DFT results

compound; system; functional; remark; C_Q(¹⁷O) [MHz]
amorphous InGaZnO4 generated with a cooling rate of 270 K/ps; "O atom (bonded to 2 In and 2 Ga; 3.36 Å from the defect) at interstitial H (charge +1; as a hydroxyl; nearest metals Ga at 2.4 Å, In at 2.6 Å, In at 2.8 Å, Zn at 2.9 Å and Ga at 3.1 Å)"; HSE06 on r²SCAN geometries; "such values missed their lab check; a learned potential made the glass"; -2.95
amorphous indium-gallium oxide (1:2 In:Ga); "O atom (bonded to 1 In and 2 Ga; to 1 In and 3 Ga without the defect; 2.79 Å from the defect) at an O vacancy (charge 0; the missing O was bonded to 2 In and 2 Ga; nearest metals Ga at 1.8 Å, In at 1.8 Å, Ga at 2.2 Å, In at 2.8 Å and Ga at 3.5 Å)"; HSE06 on r²SCAN geometries; "such values missed their lab check; a learned potential made the glass; includes a lasting rearrangement of the glass"; -2.66
non-crystalline In–Ga–Zn oxide with [In]:[Ga]:[Zn] = 5:1:3; "O atom (bonded to 2 In and 2 Zn; 3.70 Å from the defect) at an O vacancy holding one H (charge +1; as H on metal; the missing O was bonded to 2 In, 1 Ga and 1 Zn; nearest metals In at 2.0 Å, In at 2.2 Å, Zn at 2.5 Å, Ga at 2.8 Å and Zn at 3.6 Å)"; HSE06 on r²SCAN geometries; "such values missed their lab check; a learned potential made the glass; the structure isn't a minimum in HSE06; the sign means little, as η is near 1"; -2.52
amorphous In-Ga-Zn oxide (In:Ga:Zn = 3:1:2); "O atom (bonded to 2 In and 1 Zn; 2.67 Å from the defect) at an O vacancy holding one H (charge -1; as H on metal; the missing O was bonded to 4 In; nearest metals In at 1.9 Å, In at 2.0 Å, In at 2.3 Å, In at 2.3 Å and Ga at 3.5 Å)"; LAK on r²SCAN geometries; "such values missed their lab check; a learned potential made the glass; metals trap two of the electrons, and in HSE06 such forms are almost never as stable as charge +1"; 5.20